Compound & Space group & Method & Electronic DOS in a window of about ±0.4 eV centered on the Fermi energy [states/eV per atom] & Maximum zone-centre phonon frequency ω$_{max}$ of the modelled cell [1/cm] & Energy relative to the composition-weighted average of LaAu$_{2}$Zn$_{2}$ and LaAu$_{2}$Cd$_{2}$ in their I4/mmm forms [meV atom⁻¹] \\
\hline
LaAu$_{2}$ZnCd intermetallic & F222 & DFT (PBEsol) & 0.506 & 170.0 & 18.29 \\